Simulation summary

| formula | system | method | remark | rigid dissociation energy for loss of neutral Br (no atoms relaxed) [eV] |
|---|---|---|---|---|
| hydroxylated monoclinic HfO2(001), with 7.6 bridging OH per nm², then modified (OH replaced by Br: 0.9 per nm²) | recoil ejection of Br from the surface, kick along the outward normal to the Br atom, which has 1 Br-Hf bond to the surface and is outermost, 1.06 nm² cell at 0 K | RPBE on r2SCAN geometries | not checked against measurements | 4.61 |